The etch step CH2F2(g) → CH2F (on 1 O and 1 Sr) + F (on 2 Sr) (CH2F2 breaking its C-F bond) on SrO termination of the clean tetragonal SrTiO3(001) surface (1.21 nm² slab cell) was studied in r2SCAN+rVV10, where its Bader charge of the reacting Sr atom at the transition state equals 1.63 e, its Bader charge of the reacting O atom at the transition state equals -1.23 e, its Bader charge of the reacting C atom at the transition state equals 0.87 e and its Bader charge of the reacting F atom at the transition state equals -0.64 e.